1. originally bare (010) face of alpha-MoO3 after uptake of 3.1 HCl molecules per square nanometer, 1.29 nm² cell: r²SCAN+rVV10 (remark: a rebuilt layer, which a real surface needn't reach; from a provisional projection; the slab may be too thin) ICOHP before modification, averaged over the intact back bonds between Mo and lifted surface O bound to 2 added H -9.18 eV, ICOHP_avg of retained O–Mo back bonds following the modification step (lifted surface O coordinated by 2 introduced H) -2.60 eV